Calculated properties

When Mn2Ni5Pt in P4/mmm is calculated with AM05, the density of states within about 0.2 eV of the Fermi energy is 1.123 states/eV per atom, the spin polarisation in the vicinity of the Fermi level is 13.40 % and the largest on-site spin moment is 3.185 μ_B.
When Li2MoO6Ti in P4/mmm (under an applied pressure of 20 GPa) is calculated with WC (remark: doubtful), the density of states within about 0.2 eV of the Fermi energy is 0.070 states/eV per atom.